{"formula": "Na3Li3TePo2", "sg": "Imm2", "xc": "r²SCAN", "electron effective mass [m_e]": 0.20}
{"formula": "As4O2SeS3", "sg": "P1", "xc": "rMGGAC", "electron effective mass [m_e]": 0.37}
{"formula": "mercury(II) metavanadate", "sg": "Amm2, #38", "xc": "PBEsol", "electron effective mass [m_e]": 1.07}
{"formula": "Hg2Zn3Se2Te3", "sg": "R3m", "xc": "MGGAC", "electron effective mass [m_e]": 0.11}
{"formula": "AgGaSnS4", "sg": "I-4, #82", "xc": "r²SCAN", "electron effective mass [m_e]": 0.25}
{"formula": "ScInAl2N4", "sg": "P2/m, #10", "xc": "PBEsol", "remark": "doubtful", "electron effective mass [m_e]": 0.54}
{"formula": "Mg6TeS4Se", "sg": "Cm, #8", "xc": "PBEsol", "electron effective mass [m_e]": 0.22}
{"formula": "In3Al3PAs5", "sg": "P3m1", "xc": "WC", "electron effective mass [m_e]": 0.06}
{"formula": "Mg4SnSiO8", "sg": "P3m1, #156", "xc": "r²SCAN", "electron effective mass [m_e]": 0.45}
{"formula": "Na3UO4", "sg": "I4/mmm, #139", "xc": "TASK", "electron effective mass [m_e]": 2.62}
{"formula": "Ga2Al4P5As", "sg": "P3m1, #156", "xc": "mTASK", "electron effective mass [m_e]": 0.35}
{"formula": "MgAg2GeS4", "sg": "I-42m, #121", "xc": "PBEsol", "electron effective mass [m_e]": 0.16}